Q: What does PET-OMAD-S (machine-learned potential) give for Ge3Sn (space group P-4m2, no. 115) (ε_[110] = -1.2%, uniaxial)?
A: The strain energy E_s is 0.623 meV/atom and the stress along the uniaxial loading direction (positive for tension) is -0.637 GPa.

Q: What does DFT (r2SCAN) give for RbK2Mn2F7 (space group I4/mmm) (+1.5% biaxial strain in the (001) plane, other dimensions held) (remark: not the ground state)?
A: The max. atomic spin moment m_s is 4.198 μB, the strain energy E_s is 2.863 meV/atom and the average in-plane normal stress (+ tensile, − compressive) is 1.836 GPa.

Q: What does revTPSS give for Hf3GeO8 (space group P-43m)?
A: The calculated VBM–CBM gap is 4.44 eV.

Q: What does rev-vdW-DF2 give for AuScAsCl (space group P3m1) (remark: doubtful)?
A: The Fermi velocity averaged over the Fermi surface is 1.791 10⁵ m/s.

Task: estimate the DFT (LDA) result for VSnTe4 (space group P3m1) (spins alternating (0001) planes).
Answer: magnetic moment per atom 0.00 μB/atom

Task: estimate the DFT-PBEsol result for Zr2SrBaO6 (space group Amm2, no. 38) (ε_[001] = -1.2%, uniaxial).
Answer: atomic volume 14.3 Å³/atom

Task: estimate the DFT-PBE result for Cu2SSe (space group P-6m2, no. 187) (6 GPa).
Answer: atomic volume 17.7 Å³/atom

Q: What does DFT-PBEsol give for Ge2Sb2SeTe4 (space group Cm, no. 8)?
A: The lattice parameter a is 13.18 Å, the b is 5.952 Å, the c-axis lattice parameter is 9.368 Å, the calculated density is 6.202 g/cm³, the mean nearest-neighbor separation is 2.798 Å and the cell angle beta (conventional cell) is 134.5 degrees.